Computed values

[RPBE on r2SCAN geometries] tetragonal Ti2CN (No. 141), substitutional Sb impurity at the C site, an ordered alloy (remark: not checked against measurements): solution energy (against bulk Sb and diamond) = 8.05 eV
[RPBE on r2SCAN geometries] hexagonal TiB2 (No. 191), substitutional Fe impurity at the B site, rich limits set by the pure elements or spontaneous vacancies, ignoring other compounds (remark: not checked against measurements; may not be converged with the cell's size): solution energy (Ti-rich, Fe from bulk Fe) = 3.22 eV, solution energy (B-rich, Fe from bulk Fe) = 4.78 eV
[DFT (r2SCAN)] TaN (P-6m2), interstitial Sb (remark: not checked against measurements; it pushes an atom of N off its site): solution energy (against bulk Sb) = 14.80 eV
[PBEsol on r2SCAN geometries] RuAl (Pm-3m), Rh on Ru's site (remark: not checked against measurements): solution energy (against bulk Rh and bulk Ru) = -1.05 eV
[DFT (r2SCAN)] tetragonal Ti2N (No. 136), substitutional Pd impurity at the N site (remark: not checked against measurements): solution energy (against bulk Pd and N2) = 7.31 eV
[DFT (r2SCAN)] TaSi2 (P6222), interstitial C, most stable site, C next to 2 Si and 1 Ta, C taken from CH4 with release of H2 (remark: not checked against measurements): solution energy (without zero-point energy) = 4.80 eV, solution energy (with zero-point energy) = 4.27 eV
[PBEsol on rescaled RPBE geometries] hexagonal Co (No. 194), F interstitial defect, ferromagnetic, most stable site, F taken from F2 gas (remark: not checked against measurements): solution energy (without zero-point energy) = 1.84 eV, solution energy (with zero-point energy from RPBE) = 1.87 eV
[RPBE on r2SCAN geometries] orthorhombic Mo2C (No. 60), substitutional Au impurity at the Mo site (remark: not checked against measurements): solution energy (against bulk Au and bulk Mo) = 2.89 eV
[r2SCAN+rVV10 on r2SCAN geometries] extra Ag atom in OSG (SiCOH) with a CH3:Si ratio of 1:3, charge +1, Fermi level at mid-gap, mean over cells' lowest sites (remark: not checked against measurements; the glass is a bond-switching model): solution energy (against bulk Ag) = 1.90 eV, solution energy (against a free Ag atom) = -1.27 eV
[PBEsol on r2SCAN geometries] hexagonal WC (No. 187), Be interstitial defect (remark: not checked against measurements): solution energy (against bulk Be) = 0.73 eV
[r2SCAN+rVV10 on r2SCAN geometries] tungsten interstitial in amorphous HfAl2O5, charge +3, Fermi level at mid-gap, mean over cells' lowest sites (remark: not checked against measurements; a learned potential made the glass): solution energy (against bulk W) = 2.55 eV, solution energy (against a free W atom) = -5.81 eV
[PBEsol on r2SCAN geometries] iridium interstitial in amorphous ZrSiO4, charge +3, Fermi level at mid-gap, mean over cells' lowest sites (remark: not checked against measurements; a learned potential made the glass): solution energy (against bulk Ir) = 4.22 eV, solution energy (against a free Ir atom) = -4.15 eV
[PBEsol on r2SCAN geometries] tungsten interstitial in amorphous Si3N4, charge +2, Fermi level at mid-gap, mean over cells' lowest sites (remark: not checked against measurements; a learned potential made the glass; the guest binds to a flaw of the glass in some cells; the glass settled further in some cells): solution energy (against bulk W) = 3.59 eV, solution energy (against a free W atom) = -5.55 eV
[DFT (r2SCAN)] V2N (P-31m), Pt on V's site, rich limits set by the pure elements or spontaneous vacancies, ignoring other compounds (remark: not checked against measurements): solution energy (V-rich, Pt from bulk Pt) = 3.21 eV, solution energy (N-rich, Pt from bulk Pt) = 1.57 eV
[RPBE on r2SCAN geometries] hexagonal HfB2 (No. 191), substitutional Na impurity at the Hf site, rich limits set by the pure elements or spontaneous vacancies, ignoring other compounds (remark: not checked against measurements; may not be converged with the cell's size): solution energy (Hf-rich, Na from bulk Na) = 3.96 eV, solution energy (B-rich, Na from bulk Na) = 1.03 eV
[PBEsol on r2SCAN geometries] cubic Ta (No. 229), Cr interstitial defect (remark: not checked against measurements): solution energy (against bulk Cr) = 3.81 eV
[PBEsol on rescaled r2SCAN geometries] cubic TiC (No. 225), phosphorus trapped by the carbon vacancy, P next to 6 Ti, including the vacancy's formation, P taken from PH3 with release of H2, removed C referred to the pure element (remark: not checked against measurements): solution energy (without zero-point energy) = 0.86 eV, solution energy (with zero-point energy from r2SCAN) = 0.71 eV
[RPBE on r2SCAN geometries] cubic RuTi (No. 221), substitutional Nb impurity at the Ru site, rich limits set by the pure elements or spontaneous vacancies, ignoring other compounds (remark: not checked against measurements): solution energy (Ru-rich, Nb from bulk Nb) = 1.59 eV, solution energy (Ti-rich, Nb from bulk Nb) = 0.11 eV
[PBEsol on r2SCAN geometries] nickel interstitial in amorphous La2O3, charge 0, mean over cells' lowest sites (remark: not checked against measurements; a learned potential made the glass; charge or spin leaves the guest in some cells; the glass settled further in some cells): solution energy (against bulk Ni) = 1.14 eV, solution energy (against a free Ni atom) = -4.32 eV
[PBEsol on r2SCAN geometries] V2AlC (P63/mmc), Pt on Al's site (remark: not checked against measurements): solution energy (against bulk Pt and bulk Al) = -0.41 eV
[DD-PBE0 on r2SCAN geometries] interstitial Ag impurity in hydrogenated silicon carbonitride dielectric (amorphous SiCN:H, [H] = 39 at.%), charge 0, mean over cells' lowest sites (remark: not checked against measurements; the glass is a bond-switching model): solution energy (against a free Ag atom) = -0.26 eV
[PBEsol on r2SCAN geometries] an extra Pt atom in amorphous Ta50C25N25, relaxed from the largest voids, mean over sites (remark: not checked against measurements; a learned potential made the glass; the glass settled further at some sites; an estimate, as the glass settled further at some sites): solution energy (against bulk Pt) = 0.10 eV
[RPBE on rescaled r2SCAN geometries] cubic V (No. 229), F interstitial defect, most stable site, F next to 6 V, F taken from F2 gas (remark: not checked against measurements; run without spin, though r2SCAN would give the crystal moments): solution energy (without zero-point energy) = -1.59 eV, solution energy (with zero-point energy from r2SCAN) = -1.55 eV
[r2SCAN+rVV10 on r2SCAN geometries] nickel interstitial in amorphous LaAlO3, charge +1, Fermi level at mid-gap, mean over cells' lowest sites (remark: not checked against measurements; a learned potential made the glass): solution energy (against bulk Ni) = 1.05 eV, solution energy (against a free Ni atom) = -3.80 eV
[optB86b-vdW on r2SCAN geometries] Ni3Si (Pm-3m), K on Si's site, rich limits set by the pure elements or spontaneous vacancies, ignoring other compounds (remark: not checked against measurements): solution energy (Ni-rich, K from bulk K) = 4.52 eV, solution energy (Si-rich, K from bulk K) = 6.33 eV
[PBE0-D3(BJ) on r2SCAN+rVV10 geometries] amorphous GeSe2, one H2O molecule, at one cell's lowest site, centred 2.98 Å from the nearest atom of the undisturbed glass, closest contact H to Se 2.59 Å (remark: not checked against measurements; a learned potential made the glass): solution energy (from the free gas, negative if bound) = -0.45 eV
[PBEsol on r2SCAN geometries] hexagonal VN (No. 187), Mg interstitial defect (remark: not checked against measurements; a structure wasn't relaxed in its final electronic state): solution energy (against bulk Mg) = 10.43 eV
[optB86b-vdW on r2SCAN geometries] orthorhombic RhSi (No. 62), substitutional Y impurity at the Rh site, rich limits set by the pure elements or spontaneous vacancies, ignoring other compounds (remark: not checked against measurements; may not be converged with the cell's size): solution energy (Rh-rich, Y from bulk Y) = 2.35 eV, solution energy (Si-rich, Y from bulk Y) = 0.78 eV
[PBEsol on rescaled r2SCAN geometries] hexagonal Ta5N6 (No. 193), carbon trapped by the tantalum vacancy, the lowest of the inequivalent Ta sites, C next to 1 N, host N/Ta displaced off the lattice sites, including the vacancy's formation, C taken from diamond, removed Ta referred to the pure element (remark: not checked against measurements; the real crystal is probably full of vacancies, unlike this ideal one; a site further from the vacancy may bind it more): solution energy (without zero-point energy) = 5.14 eV
[rev-vdW-DF2 on r2SCAN+rVV10 geometries] amorphous GeS2, one Kr atom, at one cell's lowest site, centred 3.35 Å from the nearest atom of the undisturbed glass, closest contact Kr to S 3.43 Å (remark: not checked against measurements; a learned potential made the glass): solution energy (from the free gas, negative if bound) = -0.18 eV
[PBEsol on rescaled r2SCAN geometries] hexagonal Ta2AlC (No. 194), fluorine trapped by the carbon vacancy, F next to 3 Ta and 3 Al, including the vacancy's formation, F taken from F2 gas, removed C referred to the pure element (remark: not checked against measurements; a site further from the vacancy may bind it more): solution energy (without zero-point energy) = 0.88 eV, solution energy (with zero-point energy from r2SCAN) = 0.92 eV
[r2SCAN+rVV10 on r2SCAN geometries] an extra Ni atom in amorphous Si2N2O, charge 0, mean over cells' lowest sites (remark: not checked against measurements; a learned potential made the glass): solution energy (against bulk Ni) = 1.32 eV, solution energy (against a free Ni atom) = -3.53 eV